With HSE06+D3, we obtain for As₃PSe₆ (Cm) (remark: doubtful: the cell and its end members may not have kept one structure) an energy of mixing from P2Se3 and As2Se3 in the C2/m structure of 6.787 meV/atom.
Calculations on the Pt_Ir defect (next to 6 Ir, 2 Ru and 5 Si) in RuIr₃Si₂ (Pmc2₁) (on 1 of 12 sublattice sites) with HSE06 yield a substitution energy of -0.08 eV.
With r2SCAN+D3(BJ), we obtain for Ti substituting for Sc in ScPtAu (I4mm) (11.1% Ti) a density of states within about 0.4 eV of the Fermi level of 0.430 states/eV per atom.
Calculations on the As_Si defect (6-fold site) in Zr₂Ni₁₂Si₇ (P-3) (on 1 of 14 sublattice sites) with r2SCAN+SOC (remark: doubtful: it includes the strain energy of another functional's geometry) yield a substitution energy of 0.38 eV.
Calculations on Be₂Hf (11-20) (P6/mmm) (d_slab = 5.6 Å) with MACE-MPA-0 (machine-learned potential) yield a surface energy of 2.14 J/m2.
With r2SCAN, we obtain for the O_C defect in Y₃SnC (R-3m) (on 1 of 7 sublattice sites) a substitution energy of -4.05 eV.
Calculations on the (001) surface of Ba2AgO4 (I4/mmm) (19.3 Å film) with r2SCAN-L yield a theoretical band gap of 0.00 eV.
With LDA, we obtain for the (11-20) surface of CaMgAu2 (R-3m) (7.0 Å film) (remark: doubtful: it includes the strain energy of another functional's geometry) a surface energy of 0.98 J/m2.